r²SCAN+rVV10 run on W(110), with half a layer of O in threefold hollows (2×1), reaction Hf(NMe2)4 → C8H23HfN4* + H* (by C-H scission, on the surface's metal atoms; Hf(NMe2)4 = tetrakis(dimethylamido)hafnium) at a full inhibitor layer of (dimethylamino)trimethylsilane (bound by SiMe3(NMe2) → SiC3H9* + C2H6N*; 1.2 per nm²), 1.70 nm² cell finished: TS bond length of the reacting C–H pair = 1.79 Å, TS bond length of the reacting H–W pair = 1.92 Å, TS bond length of the reacting C–W pair = 3.46 Å